DFT results

At the r2SCAN level, N on O's site in α-Al2O3 in R-3c (net spin 0 μB at charge +3 and 1 μB at charge +2) (remark: it has rearranged away from the named sites; one charge would lose its carrier to a band; from an extrapolated curve; such values missed their lab check) shows an E(q = +3, R<sub>eq</sub> of q = +2) − E(q = +3, R<sub>eq</sub> of q = +3) of 1.63 eV and a Huang–Rhys factor in charge state +3, starting from the geometry of charge state +2 of 20.
According to rev-vdW-DF2, the band of the bend of OH bonded to Si (mixed with the Si-O stretch of OH bonded to Si; motion of the slab's own bonds; the 3rd highest in wavenumber of 3 such; 3 modes per cell) at the reacting site after the step O-H* + RuCpEt(CO)2 → O-Ru(C5H5)(CO)2* + C2H6 on low-cristobalite SiO<sub>2</sub>(101) (single-silanol coverage: 4.9 nm⁻²) (in-plane cell area of 1.6 nm²) (remark: not checked against measurements; the product may have lower forms) has an infrared intensity per cell for polarization perpendicular to the surface of 25 km/mol.
According to PBE0-D3(BJ)//ωB97X-D3(BJ), the gas-phase dissociative electron attachment e⁻ + Mg(NHMe)(NEtMe) → Mg(NHMe) + NEtMe⁻ (remark: not checked against measurements) has a thermochemical threshold E<sub>th</sub>(0 K) of 2.24 eV.
At the LAK with a full core hole on r2SCAN geometries level, an O atom (of a hydroxyl; neighbours Ga at 1.91 Å (which has 4 O), In at 2.29 Å (6 O), In at 2.33 Å (6 O); H at 0.991 Å; 0.99 Å from the defect) at interstitial H (charge +1; as a hydroxyl; nearest metals Ga at 2.4 Å, Ga at 2.5 Å, In at 2.5 Å, Ga at 2.6 Å and In at 2.8 Å) in In-Ga-O in the amorphous phase (In:Ga at. ratio 1:2) (remark: such values missed their lab check; a learned potential made the glass) shows an O K-edge XAS onset shift vs. the same atom in the defect-free structure of 2.27 eV and a ΔE<sub>centroid</sub> (O K-edge XAS, relative to the same atom without the defect) of 0.97 eV.
According to detailed balance with unit sticking on rev-vdW-DF2, Al(acac)Cl2 adsorbed on Al/Cu-terminated η2-CuAl(001) (axes b < c < a) (acac: acetylacetonate) (remark: this method missed its lab check on binding energies) has a desorption rate constant at 200 °C, log10(k/s⁻¹) of -5.5, a desorption rate constant at 300 °C, log10(k/s⁻¹) of -1.1 and a desorption rate constant at 400 °C, log10(k/s⁻¹) of 1.9.
At the r2SCAN level, a Ga atom (bonded to 4 O; 3.74 Å from the defect) at an O vacancy holding two H (charge 0; as two H on metals; the missing O was bonded to 2 In, 1 Ga and 1 Zn; nearest metals In at 2.0 Å, In at 2.2 Å, Ga at 2.3 Å, Zn at 2.8 Å and Ga at 3.3 Å) in amorphous In-Ga-Zn-O (In:Ga:Zn = 3:1:2) (remark: not checked against measurements; a learned potential made the glass; includes a lasting rearrangement of the glass; with the core hole its sign may differ) shows a Ga 1s binding energy shift in the initial-state approximation, relative to the Ga mean in the pristine film of 0.21 eV and an initial-state chemical shift of the Ga 1s XPS binding energy from the same atom's defect-free value of 0.04 eV.
At the PBEsol on HSE06 geometries level, S on O's site next to Ti on Hf's site in monoclinic HfO2 in P21/c (charge -1, spin 1/2, on the O site with 3 Hf at a mean 2.08 Å, about C1 symmetry, nucleus: Ti with 5 O at 1.91 to 2.20 Å and 1 S at 2.31 Å, part of the defect and with the most spin) (remark: transition-metal guests' couplings missed their lab check; much of the isotropic part may be the PAW potential's error; the orbital term is left out, and may be large) shows an isotropic hyperfine parameter a for ⁴⁷Ti of 23.4 MHz.
At the RPBE ΔSCF on r2SCAN+rVV10 geometries level, an N atom (in a molecule with no bond to the surface; bonded to H, C and N) of intact adsorbed benzotriazole on Ru(0001) slab with H adatoms in threefold fcc sites at full monolayer coverage (0.99 nm⁻² coverage) (remark: not checked against measurements; a charge-transfer final state, so the main line may lie higher) shows a core-level N 1s binding-energy shift (relative to N bonded to H, C and N in gaseous benzotriazole, after adding the adsorbate-free surface's work function) of -1.33 eV.